First-principles data

hybrid DFT (HSE06) gives PbO2 (P-3m1) a calculated least direct gap of 1.48 eV.